{"formula": "FeMnLa₃S₇", "sg": "P6₃", "xc": "r2SCAN meta-GGA", "mean Bader basin volume (La) [Å³]": 20.9, "mean Bader basin volume (Mn) [Å³]": 10.8, "mean Bader basin volume (Fe) [Å³]": 11.3, "mean Bader basin volume (S) [Å³]": 27.1}
{"formula": "BaGaB4O8(OH)·H2O", "sg": "P-1", "xc": "r2SCAN meta-GGA", "mean Bader basin volume (Ba) [Å³]": 23.9, "mean Bader basin volume (Ga) [Å³]": 7.9, "mean Bader basin volume (H) [Å³]": 2.1, "mean Bader basin volume (B) [Å³]": 1.5, "mean Bader basin volume (O) [Å³]": 15.9}
{"formula": "CaAu3Sn3", "sg": "P21/m", "xc": "r2SCAN meta-GGA", "mean Bader basin volume (Ca) [Å³]": 13.8, "mean Bader basin volume (Au) [Å³]": 25.5, "mean Bader basin volume (Sn) [Å³]": 25.3}
{"formula": "Dy2RuB6", "sg": "Pbam", "xc": "r2SCAN meta-GGA", "mean Bader basin volume (Dy) [Å³]": 13.4, "mean Bader basin volume (Ru) [Å³]": 14.6, "mean Bader basin volume (B) [Å³]": 9.1}
{"formula": "BiSn₂InAu₄", "sg": "I4/mmm", "xc": "r2SCAN meta-GGA", "mean Bader basin volume (Au) [Å³]": 25.9, "mean Bader basin volume (In) [Å³]": 19.1, "mean Bader basin volume (Sn) [Å³]": 21.2, "mean Bader basin volume (Bi) [Å³]": 24.1}
{"formula": "YCs₃Sb₂", "sg": "Ibam", "xc": "r2SCAN+rVV10", "mean Bader basin volume (Cs) [Å³]": 44.4, "mean Bader basin volume (Y) [Å³]": 19.8, "mean Bader basin volume (Sb) [Å³]": 65.8}
{"formula": "La₈P₃S₅", "sg": "R3̄m", "xc": "r2SCAN+rVV10", "mean Bader basin volume (La) [Å³]": 22.5, "mean Bader basin volume (P) [Å³]": 31.3, "mean Bader basin volume (S) [Å³]": 29.0}
{"formula": "C₁₂H₁₁ClO₄S", "sg": "P1̄", "xc": "r2SCAN+rVV10", "mean Bader basin volume (C) [Å³]": 9.4, "mean Bader basin volume (H) [Å³]": 6.1, "mean Bader basin volume (O) [Å³]": 16.0, "mean Bader basin volume (S) [Å³]": 16.1, "mean Bader basin volume (Cl) [Å³]": 30.7}
{"formula": "Sc5Co4Si10", "sg": "P4/mbm", "xc": "r2SCAN meta-GGA", "mean Bader basin volume (Sc) [Å³]": 10.6, "mean Bader basin volume (Co) [Å³]": 14.8, "mean Bader basin volume (Si) [Å³]": 16.7}
{"formula": "AlSeBr₇", "sg": "Pc", "xc": "r2SCAN+rVV10", "mean Bader basin volume (Al) [Å³]": 5.3, "mean Bader basin volume (Se) [Å³]": 18.2, "mean Bader basin volume (Br) [Å³]": 38.1}
{"formula": "NaLiAlTiP₃O₁₂", "sg": "C2", "xc": "r2SCAN meta-GGA", "mean Bader basin volume (Na) [Å³]": 9.3, "mean Bader basin volume (Li) [Å³]": 3.6, "mean Bader basin volume (Al) [Å³]": 3.2, "mean Bader basin volume (Ti) [Å³]": 6.7, "mean Bader basin volume (P) [Å³]": 2.7, "mean Bader basin volume (O) [Å³]": 15.6}
{"formula": "AlAgMg₁₄", "sg": "P4/mmm", "xc": "r2SCAN meta-GGA", "mean Bader basin volume (Mg) [Å³]": 16.6, "mean Bader basin volume (Ag) [Å³]": 53.0, "mean Bader basin volume (Al) [Å³]": 58.3}
{"formula": "Ca3Ni2Ga9", "sg": "Immm", "xc": "r2SCAN meta-GGA", "mean Bader basin volume (Ca) [Å³]": 13.3, "mean Bader basin volume (Ni) [Å³]": 15.8, "mean Bader basin volume (Ga) [Å³]": 19.5}
{"formula": "GaRuY₂", "sg": "P4/mmm", "xc": "r2SCAN meta-GGA", "mean Bader basin volume (Y) [Å³]": 15.6, "mean Bader basin volume (Ru) [Å³]": 27.1, "mean Bader basin volume (Ga) [Å³]": 26.9}
{"formula": "Ta₂Ti₄C₃S₃", "sg": "C2/c", "xc": "r2SCAN meta-GGA", "mean Bader basin volume (Ti) [Å³]": 8.8, "mean Bader basin volume (Ta) [Å³]": 12.0, "mean Bader basin volume (C) [Å³]": 12.8, "mean Bader basin volume (S) [Å³]": 18.9}
{"formula": "RhCo₅Ti₆", "sg": "Immm", "xc": "r2SCAN meta-GGA", "mean Bader basin volume (Ti) [Å³]": 9.9, "mean Bader basin volume (Co) [Å³]": 16.7, "mean Bader basin volume (Rh) [Å³]": 21.0}
{"formula": "Ba3Sr3Au4", "sg": "Amm2", "xc": "r2SCAN meta-GGA", "mean Bader basin volume (Ba) [Å³]": 31.1, "mean Bader basin volume (Sr) [Å³]": 29.5, "mean Bader basin volume (Au) [Å³]": 42.2}
{"formula": "PtNiSr₂", "sg": "Amm2", "xc": "r2SCAN meta-GGA", "mean Bader basin volume (Sr) [Å³]": 21.7, "mean Bader basin volume (Ni) [Å³]": 26.9, "mean Bader basin volume (Pt) [Å³]": 36.4}
{"formula": "Nb₃C₂", "sg": "P3̄m1", "xc": "r2SCAN meta-GGA", "mean Bader basin volume (Nb) [Å³]": 14.0, "mean Bader basin volume (C) [Å³]": 11.4}
{"formula": "Mo₂VInO₈", "sg": "P3̄m1", "xc": "r2SCAN+U", "mean Bader basin volume (In) [Å³]": 26.5, "mean Bader basin volume (V) [Å³]": 7.8, "mean Bader basin volume (Mo) [Å³]": 11.4, "mean Bader basin volume (O) [Å³]": 17.4}
{"formula": "Al₂Ag₄Sr₃", "sg": "C2/m", "xc": "r2SCAN meta-GGA", "mean Bader basin volume (Sr) [Å³]": 20.7, "mean Bader basin volume (Ag) [Å³]": 33.0, "mean Bader basin volume (Al) [Å³]": 20.1}
{"formula": "CH₈CuN₂O₅P₂", "sg": "C2/c", "xc": "r2SCAN+rVV10", "mean Bader basin volume (N) [Å³]": 16.3, "mean Bader basin volume (H) [Å³]": 5.8, "mean Bader basin volume (Cu) [Å³]": 9.1, "mean Bader basin volume (C) [Å³]": 4.0, "mean Bader basin volume (P) [Å³]": 4.7, "mean Bader basin volume (O) [Å³]": 15.0}
{"formula": "CrZnMg₂N₄", "sg": "I4̄2m", "xc": "r2SCAN meta-GGA", "mean Bader basin volume (Mg) [Å³]": 5.2, "mean Bader basin volume (Zn) [Å³]": 11.4, "mean Bader basin volume (Cr) [Å³]": 7.6, "mean Bader basin volume (N) [Å³]": 16.1}
{"formula": "Si₂N₃H", "sg": "Cmc2₁", "xc": "r2SCAN meta-GGA", "mean Bader basin volume (Si) [Å³]": 3.1, "mean Bader basin volume (N) [Å³]": 16.8, "mean Bader basin volume (H) [Å³]": 3.5}
{"formula": "IrRuNiBa₃O₉", "sg": "P3̄m1", "xc": "r2SCAN+U", "mean Bader basin volume (Ba) [Å³]": 21.7, "mean Bader basin volume (Ni) [Å³]": 8.5, "mean Bader basin volume (Ru) [Å³]": 9.7, "mean Bader basin volume (Ir) [Å³]": 11.0, "mean Bader basin volume (O) [Å³]": 12.2}
{"formula": "Th6Mn23-type Fe₂₃Lu₆", "xc": "r2SCAN meta-GGA", "mean Bader basin volume (Lu) [Å³]": 15.8, "mean Bader basin volume (Fe) [Å³]": 14.3}
{"formula": "LaScPd2", "sg": "P4/mmm", "xc": "r2SCAN meta-GGA", "mean Bader basin volume (La) [Å³]": 22.2, "mean Bader basin volume (Sc) [Å³]": 11.0, "mean Bader basin volume (Pd) [Å³]": 25.3}
{"formula": "ScPt2Al", "sg": "Fm-3m", "xc": "r2SCAN meta-GGA", "mean Bader basin volume (Sc) [Å³]": 9.3, "mean Bader basin volume (Pt) [Å³]": 23.9, "mean Bader basin volume (Al) [Å³]": 6.9}
{"formula": "C₁₂H₂₈Br₁₂Cu₆N₄Pb", "sg": "R3̄", "xc": "r2SCAN+rVV10", "mean Bader basin volume (N) [Å³]": 8.3, "mean Bader basin volume (H) [Å³]": 5.3, "mean Bader basin volume (Pb) [Å³]": 25.5, "mean Bader basin volume (Cu) [Å³]": 14.2, "mean Bader basin volume (C) [Å³]": 7.8, "mean Bader basin volume (Br) [Å³]": 35.3}
{"formula": "PuNiAs", "sg": "P63/mmc", "xc": "r2SCAN meta-GGA", "mean Bader basin volume (Pu) [Å³]": 20.5, "mean Bader basin volume (Ni) [Å³]": 14.8, "mean Bader basin volume (As) [Å³]": 21.2}
{"formula": "C₁₃H₉FN₄O₄", "sg": "P1̄", "xc": "r2SCAN+rVV10", "mean Bader basin volume (C) [Å³]": 9.8, "mean Bader basin volume (H) [Å³]": 5.7, "mean Bader basin volume (O) [Å³]": 16.2, "mean Bader basin volume (N) [Å³]": 10.0, "mean Bader basin volume (F) [Å³]": 14.4}
{"formula": "HoAlGe", "sg": "Cmcm", "xc": "r2SCAN meta-GGA", "mean Bader basin volume (Ho) [Å³]": 17.0, "mean Bader basin volume (Al) [Å³]": 14.9, "mean Bader basin volume (Ge) [Å³]": 27.8}